Calculated properties

Formula  Case  Method  Remark  Change in the interfacial barrier E_C − E_F on ferroelectric switching (P away from minus toward the electrode) [eV]
shorted MFM capacitor with a Pca21 HfO2(001) ferroelectric layer and SrVO3(001) electrodes (VO2 termination)  8 cation layers thick, cubic perovskite SrVO3 electrodes strained to the film, abrupt single-domain model, P relative to cubic fluorite  spin-polarized r2SCAN+rVV10 on geometries relaxed without spin  the same calculation in r2SCAN+rVV10 missed its lab check; the electrode is strained by up to 7.2%; an electrode reconstructed; sensitive to spin; includes any change in the interface's bonding  -0.97
tetragonal (P4mm) PbZr0.5Ti0.5O3(001) sandwiched between short-circuited V(001) electrodes  16 cation planes thick, ending in (Zr,Ti)O2 below and PbO above, ordered alloy, bcc V strained to fit the film, single domain, at the top electrode  PBEsol with a finer k-mesh on r2SCAN+rVV10 geometries  the same calculation in r2SCAN+rVV10 missed its lab check; the electrode is strained by up to 5.3%; a band edge is near the Fermi level in r2SCAN+rVV10, so carriers may spill into the film; an interface reacted; carriers spilled into the film in r2SCAN+rVV10, so barriers and fields reflect a pinned band edge, not the interface; includes any change in the interface's bonding  0.54
ferroelectric o-phase (Pca21) Hf0.5Zr0.5O2 (001) layer between two grounded Mo (110) contacts  8 cation planes thick, ordered alloy, bcc Mo strained to fit the film, abrupt single-domain model, polarization counted from cubic fluorite, with 1/6 O added for each outermost cation at its top interface, at the top electrode  PBEsol on r2SCAN+rVV10 geometries  the same calculation in r2SCAN+rVV10 missed its lab check; includes any change in the interface's bonding  -0.22
short-circuited Pt(111)/wurtzite Al0.67Sc0.33N(0001)/Pt(111) capacitor  8 cation planes thick, ordered alloy with zigzag chains of the rarer cation, fcc Pt strained to fit the film, abrupt single-domain model, with W in place of the metal of the electrode's first plane at its top interface, at the top electrode  PBEsol on r2SCAN+rVV10 geometries  the same calculation in r2SCAN+rVV10 missed its lab check; an electrode reconstructed; includes any change in the interface's bonding  -0.76